At the PBE0-D3(BJ)/SMD//B3LYP-D4 with no outer waters level, [Ti(H₂O)₆]³⁺ + C₂H₃O₂⁻ ⇌ [Ti(C₂H₃O₂)(H₂O)₅]²⁺ + H₂O in water (ligand, in any protonation state: acetate) (remark: the same calculation in ωB97M-V/SMD missed its lab check; the method's mean absolute error on like measurements is 10.0 log units) shows a lg K for complex formation at 25 °C of 14.2.
At the ωB97M-V/SMD//B3LYP-D4 with 12 explicit outer waters level, aqueous complex formation ([Hg(C₂H₃N₃)(H₂O)₅]^2+ + C₂H₃N₃ = [Hg(C₂H₃N₃)₂(H₂O)₃]^2+ + 2 H₂O) (ligand, in any protonation state: 1,2,4-triazole) (remark: this method missed its lab check; the method's mean absolute error on like measurements is 2.5 log units) shows a lg K for complex formation at 25 °C of 6.2 and a standard reaction free energy ΔG° at 25 °C of -35.5 kJ mol⁻¹.
According to LC-ωPBE-D3(BJ)/SMD//B3LYP-D4 with no outer waters, the reaction of [Ga(C₂H₄NO₂)₂(H₂O)₂]⁺ with C₂H₄NO₂⁻ in water yielding dissolved [Ga(C₂H₄NO₂)₃] plus 2 H₂O (ligand, in any protonation state: glycinate) (remark: the same calculation in ωB97M-V/SMD missed its lab check; the method's mean absolute error on like measurements is 10.4 log units) has a lg K for complex formation at 25 °C of 18.4.
At the ωB97M-V/C-PCM//B3LYP-D4 with no outer waters level, the conversion of [Pb(H₂O)₆]²⁺ to dissolved [Pb(HPO₄)(H₂O)₄] in water with uptake of one HPO₄²⁻ and loss of 2 H₂O (ligand, in any protonation state: phosphate) (remark: the same calculation in ωB97M-V/SMD missed its lab check) shows a lg K for complex formation at 25 °C of 23.3.
At the ωB97M-V/SMD//B3LYP-D4 with 12 explicit outer waters level, the aqueous-phase ligand exchange [Ag(C₃H₄N₂)(OH)] + C₃H₃N₂⁻ ⇌ [Ag(C₃H₃N₂)₂]⁻ + H₂O (ligand, in any protonation state: pyrazole) (remark: this method missed its lab check; the method's mean absolute error on like measurements is 2.5 log units) shows a lg K for complex formation at 25 °C of 6.3 and a standard reaction free energy ΔG° at 25 °C of -36.1 kJ mol⁻¹.
At the ωB97M-V/SMD//B3LYP-D4 with no outer waters level, the aqueous equilibrium [Cd(C6H4O2)(H2O)3] + C6H4O2²⁻ ⇌ [Cd(C6H4O2)2(H2O)2]²⁻ + H2O (ligand, in any protonation state: catecholate) (remark: this method missed its lab check; the method's mean absolute error on like measurements is 9.3 log units) shows a lg K for complex formation at 25 °C of 13.4 and a standard reaction free energy ΔG° at 25 °C of -76.3 kJ mol⁻¹.
At the LC-ωPBE-D3(BJ)/SMD//B3LYP-D4 with no outer waters level, the aqueous equilibrium [Cr(H2PO4)(H2O)5]²⁺ + H2PO4⁻ ⇌ [Cr(H2PO4)2(H2O)4]⁺ + H2O (ligand, in any protonation state: phosphate) (remark: the same calculation in ωB97M-V/SMD missed its lab check; the method's mean absolute error on like measurements is 10.4 log units) shows a lg K for complex formation at 25 °C of 11.8.
According to r2SCAN-D4/SMD//B3LYP-D4 with 12 explicit outer waters, the ligand substitution [Co(C₂H₃O₂)(H₂O)₅]²⁺ + C₂H₃O₂⁻ ⇄ [Co(C₂H₃O₂)₂(H₂O)₄]⁺ + H₂O in aqueous medium (ligand, in any protonation state: acetate) (remark: the same calculation in ωB97M-V/SMD missed its lab check; the method's mean absolute error on like measurements is 2.9 log units) has a lg K for complex formation at 25 °C of 5.3.
At the ωB97M-V/SMD//B3LYP-D4 with no outer waters level, the formation of [HfCl₃(H₂O)₄]⁺ from [HfCl₂(H₂O)₅]²⁺ and Cl⁻ in water with loss of H₂O (remark: this method missed its lab check; the method's mean absolute error on like measurements is 9.3 log units) shows a lg K for complex formation at 25 °C of 9.7 and a standard reaction free energy ΔG° at 25 °C of -55.1 kJ mol⁻¹.
According to r2SCAN-D4/SMD//B3LYP-D4 with 12 explicit outer waters, aqueous complex formation ([Co(C₂H₈N₂)₂(H₂O)₂]^2+ + C₂H₈N₂ = [Co(C₂H₈N₂)₃]^2+ + 2 H₂O) (ligand, in any protonation state: ethylenediamine) (remark: the same calculation in ωB97M-V/SMD missed its lab check; the method's mean absolute error on like measurements is 2.9 log units; a structure keeps a stray imaginary mode) has a lg K for complex formation at 25 °C of 2.9.
At the ωB97M-V/SMD//B3LYP-D4 with 12 explicit outer waters level, the aqueous complexation [Fe(C₆H₄O₂)₂(H₂O)₂]⁻ + C₆H₄O₂²⁻ = [Fe(C₆H₄O₂)₃]³⁻ + 2 H₂O (ligand, in any protonation state: catecholate) (remark: this method missed its lab check; the method's mean absolute error on like measurements is 2.5 log units) shows a lg K for complex formation at 25 °C of 11.3 and a standard reaction free energy ΔG° at 25 °C of -64.4 kJ mol⁻¹.
At the LC-ωPBE-D3(BJ)/SMD//B3LYP-D4 with no outer waters level, the ligand exchange reaction [HfF₃(H₂O)₅]⁺ + F⁻ → [HfF₄(H₂O)₄] + H₂O in water (remark: the same calculation in ωB97M-V/SMD missed its lab check; the method's mean absolute error on like measurements is 10.4 log units; a structure keeps a stray imaginary mode) shows a lg K for complex formation at 25 °C of 18.6.